At the EAM (force field) level, hexagonal CoAg (space group No. 187) (-2% uniaxial strain along [11-20]) shows an E_strain of 2.733 meV per atom and a uniaxial stress (+ tensile, − compressive) of -3.140 GPa. According to PET-OMAD-S (machine-learned potential), monoclinic AlIn2Ga3N6 (space group No. 8) (+1% uniaxial strain along [100]) has an E_strain of 0.830 meV per atom and a uniaxial stress (+ tensile, − compressive) of 2.127 GPa. At the PET-OMAD-S (machine-learned potential) level, hexagonal GaSe (space group No. 194) (+2% biaxial strain in the (11-20) plane) shows an E_strain of 5.465 meV per atom and a mean biaxial stress (tension positive) of 2.155 GPa. According to DFT (PBE), tetragonal Sr2ZrSnO6 (space group No. 87) (+2% biaxial strain in the (110) plane) has an E_strain of 10.25 meV per atom and a mean biaxial stress (tension positive) of 5.598 GPa. At the DFT (PBEsol) level, orthorhombic ordered Sn0.5Ge0.25Si0.25O2 (space group No. 65) (+0.75% uniaxial strain along [010]) shows an E_strain of 0.662 meV per atom and a uniaxial stress (+ tensile, − compressive) of 3.182 GPa. According to PBE+D3(BJ), PtNiO4 (space group C2/m) (-1% biaxial strain in the (100) plane) has an E_strain of 2.997 meV per atom and a mean biaxial stress (tension positive) of -3.962 GPa. At the PET-OMAD-S+D3(BJ) (machine-learned potential) level, an ultrathin sheet of MgZnAsCl (+0.5% biaxial strain in its plane) shows an E_strain of 0.477 meV per atom and a mean normal membrane stress (tension positive) of 0.457 N/m. According to SevenNet-0 (machine-learned potential), cubic Cs2LiSbI6 (space group No. 225) (+1.5% biaxial strain in the (001) plane) has an E_strain of 1.097 meV per atom and a mean biaxial stress (tension positive) of 0.252 GPa. According to PET-OMat-S (machine-learned potential), monoclinic GaAlNP (space group No. 6) (+6.75% shear strain between [010] and [100]) has an E_strain of 11.57 meV per atom and a shear stress component of 3.485 GPa. At the DFT (PBE) level, orthorhombic Si2GeO6 (space group No. 21) (+3% biaxial strain in the (100) plane) shows an E_strain of 13.26 meV per atom and a mean biaxial stress (tension positive) of 4.765 GPa. At the MACE-MPA-0 (machine-learned potential) level, rhombohedral Fe2CoNi2 (space group No. 166) (+0.75% biaxial strain in the (0001) plane) shows an E_strain of 1.449 meV per atom and a mean biaxial stress (tension positive) of 2.649 GPa. According to SevenNet-0 (machine-learned potential), PtNiAgCu5 (space group Pmm2) (+1.5% uniaxial strain along [001], other dimensions held) has an E_strain of 1.727 meV per atom and a uniaxial stress (+ tensile, − compressive) of 2.824 GPa. At the DFT-LDA level, trigonal Mg2ZnO3 (space group No. 164) (+2.4% biaxial strain in the (0001) plane) shows an E_strain of 12.46 meV per atom and a mean biaxial stress (tension positive) of 8.464 GPa. At the DFT (PBE) level, hexagonal ordered InGa0.5Al0.5O3 (space group No. 187) (+0.5% biaxial strain in the (0001) plane) shows an E_strain of 0.442 meV per atom and a mean biaxial stress (tension positive) of 1.427 GPa. At the MACE-MPA-0 (machine-learned potential) level, trigonal Mo3CrN4 (space group No. 164) (+1.6% uniaxial strain along [1-100]) shows an E_strain of 3.536 meV per atom and a uniaxial stress (+ tensile, − compressive) of 7.221 GPa. At the GFN1-xTB (tight binding) level, Ga7N2P5 (space group R3m) (+0.5% biaxial strain in the (0001) plane) shows an E_strain of 0.487 meV per atom and a mean biaxial stress (tension positive) of 0.779 GPa. According to MACE-MPA-0 (machine-learned potential), an ultrathin sheet of ordered W0.5Mo0.5Se2 (+2% biaxial strain in its plane) has an E_strain of 11.54 meV per atom and a mean normal membrane stress (tension positive) of 2.729 N/m. According to r²SCAN+D3(BJ), trigonal MgGeN2 (space group No. 156) (-0.8% uniaxial strain along [0001]) has an E_strain of 0.697 meV per atom and a uniaxial stress (+ tensile, − compressive) of -2.169 GPa. According to MACE-MPA-0 (machine-learned potential), HfMoN2 (space group P-6m2) (-3% uniaxial strain along [1-100]) has an E_strain of 11.24 meV per atom and a uniaxial stress (+ tensile, − compressive) of -11.31 GPa. At the r²SCAN+D3(BJ) level, orthorhombic ordered NbW0.5Mo0.5Se4 (space group No. 25) (-2.25% uniaxial strain along [001], other dimensions held) shows an E_strain of 6.248 meV per atom and a uniaxial stress (+ tensile, − compressive) of -4.086 GPa. According to DFT (PBE), GeSi4 (space group R-3m) (-1.5% uniaxial strain along [1-100]) has an E_strain of 2.229 meV per atom and a uniaxial stress (+ tensile, − compressive) of -2.273 GPa. At the SevenNet-0 (machine-learned potential) level, trigonal MnFePtCo9 (space group No. 156) (+2% biaxial strain in the (0001) plane, other dimensions held) shows an E_strain of 11.54 meV per atom and a mean biaxial stress (tension positive) of 7.862 GPa. At the MACE-MPA-0 (machine-learned potential) level, trigonal Fe4Ta2O9 (space group No. 165) (+1.5% biaxial strain in the (0001) plane, other dimensions held) shows an E_strain of 5.555 meV per atom and a mean biaxial stress (tension positive) of 4.914 GPa. At the PET-MAD-S 1.6 (machine-learned potential) level, α-quartz SiO2 (space group P3221) (-3% biaxial strain in the (0001) plane) shows an E_strain of 6.645 meV per atom and a mean biaxial stress (tension positive) of -2.941 GPa. According to SevenNet-0 (machine-learned potential), hexagonal NdNiPdAl3 (space group No. 194) (-0.5% biaxial strain in the (0001) plane) has an E_strain of 0.483 meV per atom and a mean biaxial stress (tension positive) of -0.893 GPa. At the PET-OMat-S (machine-learned potential) level, tetragonal TaTiRu3Co3 (space group No. 99) (-3% biaxial strain in the (001) plane) shows an E_strain of 20.32 meV per atom and a mean biaxial stress (tension positive) of -8.993 GPa. According to DFT (PBE), tetragonal Fe (space group No. 139) (+2.4% uniaxial strain along [001]) (remark: doubtful) has an E_strain of 3.875 meV per atom. According to Stillinger-Weber (force field), hexagonal GaN (+2% biaxial strain in the (0001) plane, other dimensions held) has an E_strain of 13.85 meV per atom and a mean biaxial stress (tension positive) of 9.354 GPa. At the r2SCAN meta-GGA level, rocksalt SnTe (+2.4% uniaxial strain along [110]) shows an E_strain of 2.850 meV per atom and a uniaxial stress (+ tensile, − compressive) of 1.152 GPa. At the non-SCC DFTB+LJ (tight binding) level, a sheet of MoS2 (-1% biaxial strain in its plane) shows an E_strain of 5.646 meV per atom and a mean normal membrane stress (tension positive) of -2.806 N/m. According to DFT-LDA, rhombohedral Al2NP (space group No. 160) (+2% biaxial strain in the (11-20) plane, other dimensions held) has an E_strain of 10.35 meV per atom and a mean biaxial stress (tension positive) of 5.480 GPa. According to MACE-MPA-0 (machine-learned potential), monoclinic Mn3Cd3O8 (space group No. 12) (+1.5% uniaxial strain along [010], other dimensions held) has an E_strain of 1.688 meV per atom and a uniaxial stress (+ tensile, − compressive) of 2.782 GPa.